First-principles data

compound; case; theory; remark; maximum recoil energy Er,max of Si slab atoms [eV]; maximum recoil energy Er,max of O slab atoms [eV]; maximum recoil energy Er,max of H slab atoms [eV]; maximum recoil energy Er,max of Cl slab atoms [eV]
α-quartz SiO2(0001) with 9.7 geminal silanols/nm² and 5.6 added HCl/nm²; one impact of a neutral 25 eV Ar atom, incident along the normal, on a line that passes 1.41 Å from Cl 2.6 Å above the top and 1.92 Å from H 2.7 Å above the top, slab at 0 K; r²SCAN molecular dynamics; "the total energy wasn't well conserved; one trajectory, not a mean"; 0.76; 2.29; 0.55; 7.68